DFT results

Q: What does r2SCAN give for monoclinic Mg2Al (space group C2/c)?
A: The mean distance from the Mg site to its 12 nearest neighbours is 3.048 Å.